Computed values

Formula	System	Theory	net spin magnetization summed over all C sites [electrons]	net spin magnetization summed over all Cr sites [electrons]	net spin magnetization summed over all Si sites [electrons]
3C-SiC	Cr(Si) center, 3C, charge +1, S=1/2, nearly D2d-symmetric	r²SCAN on HSE06 geometries	-0.28	1.22	0.07